Computed values

Calculations on a periodically ordered alloy containing 1 Y_Al per 4 Al lattice sites in AlN [P63mc] (wurtzite-type, uncharged Al3YN4 cell in space group P3m1 with full (0001) monolayers of Y, [0001] tensile loading with all other stresses relaxed to zero) with DFT-r2SCAN (remark: the cell distorts with no load, and only one orientation of that was followed; a plane has slipped, so the cell is no longer wurtzite) yield a longest Y-N distance at maximum stress among pairs that are neighbours in the undeformed lattice of 2.17 Å.